First-principles data

compound  symmetry  theory  result
Na4Np3TcN8  R-3m, rhombohedral  r2SCAN  net magnetic moment 0.0 μB per atom
La2RhPtP2  P-6m2  r2SCAN  bulk modulus 122 GPa
KUGeO5  C2/c, monoclinic  r2SCAN+U  quadrupole coupling size (Ge) 7.31 MHz; highest NQR line (Ge) 1.20 MHz
Rb2Ho2PaSe6  C2/m, monoclinic  r2SCAN+rVV10  net moment without 4f moments 1 μB per formula unit; magnetisation without 4f moments 0.032 T
Ba20Ga5Rh7O44  Pm, monoclinic  r2SCAN  mean Bader basin volume (Ba) 23.7 Å³; mean Bader basin volume (Ga) 8.2 Å³; mean Bader basin volume (Rh) 10.2 Å³; mean Bader basin volume (O) 14.4 Å³
Li5SbO5  C2/m  HSE06  calculated least direct gap 5.31 eV; calculated band gap with spin-orbit coupling 4.96 eV; calculated least direct gap with spin-orbit coupling 5.32 eV
MgIn3Ga  P-1  r2SCAN  interband ε2 (0.5 eV) 195; interband ε2 (0.75 eV) 129; interband ε2 (1 eV) 81; interband ε2 (1.25 eV) 55; interband ε2 (1.5 eV) 42; interband ε2 (2 eV) 22
Sc3Rh4Si4  Immm, orthorhombic  r2SCAN  unscreened plasma energy of free electrons 3.31 eV; least unscreened plasma energy over polarisations 2.75 eV; lowest plasmon 18.53 eV; sunlight absorbed by an opaque piece 46 %; daylight through a 10 nm film 25 %; width of hyperbolic range 0.00 eV
Y3Ag3Zn8  Immm, orthorhombic  r2SCAN  mean Bader basin volume (Y) 16.4 Å³; mean Bader basin volume (Ag) 20.8 Å³; mean Bader basin volume (Zn) 17.9 Å³
YBiPuO2  I4mm  r2SCAN  sizes of spin moments (with spin-orbit coupling, Pu) 4.03 μB; net spin moment (with spin-orbit coupling) 4.71 μB per formula unit
C6H2BrClI2  P2_1, monoclinic  r2SCAN+rVV10  formation energy 0.1 eV per atom
BaMg30FeO32  P4/mmm  r2SCAN+U  mean Bader basin volume (Ba) 18.1 Å³; mean Bader basin volume (Mg) 4.6 Å³; mean Bader basin volume (Fe) 9.0 Å³; mean Bader basin volume (O) 14.4 Å³
Mg5Au3  I4/mcm, tetragonal  r2SCAN  interband ε2 (0.5 eV) 116; interband ε2 (0.75 eV) 88; interband ε2 (1 eV) 59; interband ε2 (1.25 eV) 54; interband ε2 (1.5 eV) 38; interband ε2 (2 eV) 17
Pu2NiSb4  P-4m2, tetragonal  r2SCAN+rVV10  band centre from the Fermi level (filled shells, Sb 5s) -9.17 eV; electrons per atom (filled shells, Sb 5p) 3.3; band centre from the Fermi level (filled shells, Sb 5p) -2.62 eV
C16H10F4O2S2  C2/c, monoclinic  r2SCAN+rVV10  hole mass (at 7° from the normal to the bc plane) 1.4 m_e; hole mass (at 7° from c) 45 m_e
Na3LaAc2Te6  C2/m, monoclinic  r2SCAN+rVV10  mean Bader charge (Na) 0.86 e; mean Bader charge (La) 1.76 e; mean Bader charge (Ac) 1.91 e; mean Bader charge (Te) -1.36 e